Simulation summary

monoclinic HfO2 (P21/c, No. 14), palladium atom occupying a hafnium lattice site, net spin 1 μB at charge -3 and 0 μB at charge -4 | DD-r2SCAN (remark: it has rearranged away from the named sites; a lower electronic state was found; one vibration describes it poorly; the host also self-traps holes; such values missed their lab check) | emission width at 0 K (hole capture at charge -4) 0.41 eV
Si, substitutional silver impurity, net spin 1 μB at charge 0 and 2 μB at charge -1 | DD-r2SCAN (remark: the spin is unsure; such values missed their lab check) | emission width at 0 K (electron capture at charge 0) 0.06 eV | emission width at 0 K (hole capture at charge -1) 0.07 eV